Simulation summary

Task: estimate the PBEsol result for the band of the bend of GeH bonded to three Ge (24 modes per cell) on H-passivated Ge(110) surface with one H bonded to each top-layer Ge (1.4 nm² supercell) (remark: not checked against measurements).
Answer: integrated IR absorption intensity per cell, polarised along the surface normal 13 km/mol

Task: estimate the PBEsol result for the band of the antisymmetric Hf-Cl stretch of Cl bonded to Hf (one mode per cell) at the reacting site after the step O-H* + HfCl4 → O-HfCl3* + HCl on silicon (100)-(2×1) surface with one OH group and one hydrogen atom per dimer and the groups lined up on one side of the row (1.2 nm² supercell) (remark: not checked against measurements; the product may have lower forms; less sure, as it couples to atoms that were held).
Answer: integrated IR absorption intensity per cell, polarised along the surface normal 20 km/mol

Q: What does PBEsol give for the band of the antisymmetric deformation of CH3 bonded to N (mixed with the antisymmetric deformation of CH3 bonded to C; scissor of CH2 bonded to C and N; 6 modes per cell) at the reacting site after the step N-H* + Hf(NEtMe)4 → N-Hf(NEtMe)3* + HNEtMe on β-Si3N4(0001) surface terminated with 6.0 NH2 and 6.0 NH per nm² (1.5 nm² supercell) (remark: not checked against measurements; the product may have lower forms)?
A: The integrated IR absorption intensity per cell, polarised along the surface normal is 20 km/mol.

Task: estimate the rev-vdW-DF2 result for the band of the bend of NH bonded to three Ti (the highest in wavenumber of 3 such; 3 modes per cell) on TiN(111), with a full layer of NH in the places of the next N (0.9 nm² cell) (remark: not checked against measurements; an idealized termination).
Answer: integrated IR absorption intensity per cell, polarised along the surface normal 0.0 km/mol

Q: What does PBEsol give for the band of the rock of CH3 bonded to Si (the highest in wavenumber of 3 such; 3 modes per cell) at the reacting site after the step Si-H* + SiMe3(NMe2) → Si-SiMe3* + HNMe2 on H:Si0.5Ge0.5(100)-2×1 with both atoms of every dimer singly H-terminated (1.2 nm² supercell) (remark: not checked against measurements; one random arrangement of the alloy; the product may have lower forms)?
A: The integrated IR absorption intensity per cell, polarised along the surface normal is 73 km/mol.

Task: estimate the r2SCAN+rVV10 result for the band of the bend of OH bonded to three Hf (mixed with the bend of OH bonded to two Hf; the higher in wavenumber of 2 such; one mode per cell) at the reacting site after the step O-H* + HfCl4 → O-HfCl3* + HCl on HfO2(001) (monoclinic, hydroxylated, 7.6 bridging OH/nm²) (1.1 nm² supercell) (remark: not checked against measurements; the product may have lower forms).
Answer: integrated IR absorption intensity per cell, polarised along the surface normal 78 km/mol

Task: estimate the rev-vdW-DF2 result for the band of the antisymmetric Si-O stretch of O bonded to two Si (one mode per cell) at the reacting site after the step O-H* + Si(nPr)Cl3 → O-Si(nPr)Cl2* + HCl on α-cristobalite SiO2(101) with 4.9 single silanols per nm² (1.6 nm² cell) (remark: not checked against measurements; the product may have lower forms).
Answer: integrated IR absorption intensity per cell, polarised along the surface normal 300 km/mol

Q: What does PBEsol give for the band of the Hf-O stretch of O bonded to Hf and three In (mixed with the skeletal bend at In bonded to six O; one mode per cell) at the reacting site after the step O-H* + HfCl4 → O-HfCl3* + HCl on hydroxylated bixbyite-type In2O3(111) (3.4 bridging OH nm⁻²) (1.8 nm² supercell) (remark: not checked against measurements; the product may have lower forms)?
A: The integrated IR absorption intensity per cell, polarised along the surface normal is 110 km/mol.

Task: estimate the r2SCAN+rVV10 result for the band of the bend of OH bonded to two Al (mixed with the bend of OH bonded to two Al and Hf; the 3rd highest in wavenumber of 4 such; 5 modes per cell) at the reacting site after the step O-H* + O-HfCl3* → (O)2HfCl2* + HCl (earlier: HfCl4 binds at O-H and loses Cl as HCl) on hydroxylated α-Al2O3(0001), with 15.3 bridging OH per nm² (1.4 nm² cell) (remark: not checked against measurements; the product may have lower forms; less sure, as it couples to atoms that were held).
Answer: integrated IR absorption intensity per cell, polarised along the surface normal 44 km/mol

Q: What does PBEsol give for the band of the antisymmetric deformation of CH3 bonded to N (mixed with the umbrella of CH3 bonded to N; the lower in wavenumber of 2 such; 2 modes per cell) at the reacting site after the step SiMe3(NMe2) → SiMe3* + NMe2* on bare AlN(10-10) (0.9 nm² supercell) (remark: not checked against measurements; the product may have lower forms)?
A: The integrated IR absorption intensity per cell, polarised along the surface normal is 2.8 km/mol.

Q: What does PBEsol give for the band of the bend of SiH bonded to three C (mixed with the motion of the slab's own bonds; skeletal bend at C bonded to four Si; the 3rd highest in wavenumber of 3 such; one mode per cell) at the reacting site after the step SiH4(g) → SiH3* + H* (at two bonded surface atoms (bare Si and bare C)) on 4H-SiC(11-20) slab with H atoms on the remaining surface sites (1.1 nm² supercell) (remark: not checked against measurements; the product may have lower forms; less sure, as it couples to atoms that were held; rough, from few k-points)?
A: The infrared intensity per cell, sum of the two in-plane polarizations is 350 km/mol.

Task: estimate the rev-vdW-DF2 result for the band of the Ru-O stretch of O bonded to Mo and Ru (the lower in wavenumber of 2 such; one mode per cell) at the reacting site after the step MoO2Cl2 → MoO2Cl* + Cl* on Ru(0001) with no preadsorbed species (1.0 nm² supercell) (remark: not checked against measurements; the product may have lower forms).
Answer: integrated IR absorption intensity per cell, polarised along the surface normal 0.1 km/mol

Task: estimate the r2SCAN+rVV10 result for the band of the S-H stretch of SH bonded to Zn (mixed with the S-H stretch of SH2 bonded to Zn; the higher in wavenumber of 2 such; one mode per cell) on ZB ZnS(110) at a coverage of 1 H2S per top-layer Zn (2/3 as H2S*, 1/3 as SH* + H*) (1.2 nm² supercell) (remark: not checked against measurements).
Answer: integrated IR absorption intensity per cell, polarised along the surface normal 0.1 km/mol

Q: What does r2SCAN+rVV10 give for the band of the Si-Si stretch of SiH3 bonded to Si (mixed with the motion of the slab's own bonds; 2 modes per cell) at the reacting site after the step Si2H6(g) → SiH3* + SiH3* (at the two atoms of one dimer (bare Si and bare Si)) on 2×1-reconstructed (001) face of Si0.25Ge0.75 otherwise covered with hydrogen (2.5 nm² supercell) (remark: not checked against measurements; this method's intensities are noisy on Si and Ge, and weak ones by twofold or more; the product may have lower forms)?
A: The integrated IR absorption intensity per cell, polarised along the surface normal is 0.0 km/mol.

Q: What does rev-vdW-DF2 give for the band of the scissor of NH2 bonded to Ga (6 modes per cell) on (10-10) surface of GaN with one NH2 group bonded to each outermost gallium and one hydrogen atom to each outermost nitrogen (1.0 nm² supercell) (remark: not checked against measurements)?
A: The integrated IR absorption intensity per cell, polarised along the surface normal is 53 km/mol.